DFT results

| formula | space group | system | functional | remark | result |
|---|---|---|---|---|---|
| gaseous BMe2(OCH2CF3)⁺ | - | doublet, cation of: dimethyl(2,2,2-trifluoroethoxy)borane | ωB97X-D3(BJ) | - | E_ZPE 3.364 eV |
| gaseous Ir(MeCp)(CO)2 | - | name: dicarbonyl(methylcyclopentadienyl)iridium | binary-encounter-Bethe (BEB) theory on Hartree-Fock orbitals with an ωB97M-V threshold | not checked against measurements; Hartree-Fock's electronic state may differ from DFT's | total EI cross section (8 eV) 0.104 Å²; total EI cross section (10 eV) 0.582 Å²; total EI cross section (12 eV) 1.55 Å²; total EI cross section (15 eV) 3.42 Å²; total EI cross section (20 eV) 7.58 Å²; total EI cross section (30 eV) 14.8 Å² |
| gas-phase dissociation Ti(CH2SiMe3)Cl3⁻ → Ti(CH2SiMe3)Cl2 + Cl⁻ | - | - | ωB97M-V//ωB97X-D3(BJ) | not checked against measurements | energy of dissociation at 0 K 2.99 eV |
| the reaction RhF6* + Si* → RhF5* + SiF* on Si-terminated MnP-type RhSi(011) (axes b < a < c) | - | - | optB88-vdW//rev-vdW-DF2 | the same calculation in rev-vdW-DF2 missed its lab check; the path may rise further; a lower minimum lies just before the saddle; only an estimate, as no saddle converged | transition-state energy relative to the separately adsorbed reactants 0.01 eV |
| CH2CC adsorbed at the (011) face of PtSi with Si termination (axis convention b < a < c) | - | - | r²SCAN+rVV10//rev-vdW-DF2 | the same calculation in rev-vdW-DF2 missed its lab check | formation energy relative to CH4(g) and H2(g) 4.33 eV |
| cubic strontium titanium oxide | - | substitutional hydrogen impurity at the oxygen site | DD-RSH-CAM | a further charge may be stable; this method missed its lab check | highest thermodynamically stable charge state 1 e; lowest stable charge state 0.00 e |
| ordered Hf0.5Zr0.5O2 | P21, #4 | substitutional carbon impurity at the zirconium site, an ordered alloy | r²SCAN | - | Bader charge of the C atom in charge state +4 2.34 e; Bader charge of the C atom in charge state +3 2.31 e; Bader charge of the C atom in charge state 0 2.32 e; Bader charge of the C atom in charge state -2 1.21 e; Bader charge of the C atom in charge state -3 0.62 e; Bader charge of the C atom in charge state -4 0.24 e |
| reaction Ti(N(CH3)2)2Cp(NH)* → Ti(N(CH3)2)Cp(NH)* + N(CH3)2* on N/Ti-terminated TiN(100) | - | - | RPBE//rev-vdW-DF2 | this method puts whole depositions too far uphill | reaction energy relative to isolated adsorbed species, without coadsorbate interactions -1.13 eV |
| solution-phase oxidation by HO2⁻ of the Ge–Si linkage in Ge(SiH3)(OH)2–SiH3 (a cluster mimicking SiGe, with water as solvent) | - | 3 further explicit waters, etchant at 1 mol/L, multistep oxidation | ωB97M-V/C-PCM//B3LYP-D4 | this method missed its lab check; another path, with a much lower barrier, may be taken instead; ωB97M-V's barriers for Ge and SiGe are far above those from measured etch rates | maximum Gibbs energy rise from the reactants or any minimum to a later transition state at 25 °C 40.7 kJ mol⁻¹; common logarithm of the transition-state theory (TST) rate per bond per second in 1 molar etchant at 25 °C 5.7 |
| bare Ru(0001) | - | band of the symmetric Ru-N stretch of NH bonded to N and two Ru (mixed with the skeletal bend at NH bonded to N and two Ru; skeletal bend at Ru bonded to N and 9 Ru; one mode per cell) at the reacting site after the step N2H4 → NHNH2* + H* (N2H4 dissociates at a bond to H), 1.0 nm² cell | rev-vdW-DF2 | the product may have lower forms | average length of the stretching bonds 2.117 Å |
| amorphous InGaZnO4 with a low mass density of 5.24 g cm⁻³ | - | Zn atom (bonded to 4 O; 3.28 Å from the defect) at interstitial H (charge -1; as a hydroxyl; nearest metals Zn at 2.7 Å, In at 2.7 Å, Ga at 3.0 Å, Ga at 3.1 Å and In at 3.2 Å) | HSE06 on r²SCAN geometries | such values missed their lab check; a learned potential made the glass; metals trap two of the electrons, and in HSE06 such forms are almost never as stable as charge +1; includes a lasting rearrangement of the glass | C_Q(⁶⁷Zn) 35.3 MHz |
| third transition state in the aqueous cleavage of the Si-C bond of SiF-CH2 at a corner of the cage Si4(CH2)6, whose other corners bear H (a cluster model of SiC) by water | - | 3 further explicit waters, in pure water, associative path; at this point: Si-C breaks and H transfer | B3LYP-D4/C-PCM | - | Si–C distance to the leaving group 2.560 Å; magnitude of the imaginary frequency ν‡ 615 cm⁻¹ |
| HfO2(-111) (monoclinic, hydroxylated, terminal OH 2.3/nm², bridging OH 2.3/nm²) | - | band of the antisymmetric Hf-O stretch of O bonded to three Hf (mixed with the antisymmetric Hf-O stretch of O bonded to two Hf; skeletal bend at Hf bonded to seven O; one mode per cell) at the reacting site before the step (O)2HfCl2* + H2O → (O)2HfCl(OH)* + HCl (earlier: HfCl4 binds at O-H and loses Cl as HCl, then the grafted group loses Cl as HCl to another O-H), 1.3 nm² cell | GGA-PBEsol | not checked against measurements; less sure, as it couples to atoms that were held | IR band intensity per simulation cell (electric field along the surface normal) 22 km/mol |
| CsCl-type NiAl bicrystal misoriented by 35.4° with Ni-for-Al substitution at its asymmetric Σ27 (1 -4 1)/(-11 -4 5) boundary | - | lowest arrangement found, 1.92 antisite atoms per nm² | r²SCAN + Landauer transport | this method missed its lab check on pure metals' clean boundaries; includes any change in the boundary's own structure | solute contribution to the specific grain boundary resistance 0.096 fΩ m² |
| amorphous 1:1:2 indium-gallium-zinc oxide | - | O atom (bonded to 2 Ga and 1 Zn at 1.80 to 2.07 Å), defect-free, quenched sample 2 | HSE06 on r²SCAN geometries | such values missed their lab check; a learned potential made the glass | ¹⁷O quadrupolar coupling constant C_Q 4.83 MHz |
| Mo self-diffusion along the Σ3 (110) twist grain boundary in bcc Mo | - | - | RPBE | the same calculation in r2SCAN missed its lab check | molybdenum vacancy formation energy 2.46 eV; E_f(Mo_i) 6.23 eV |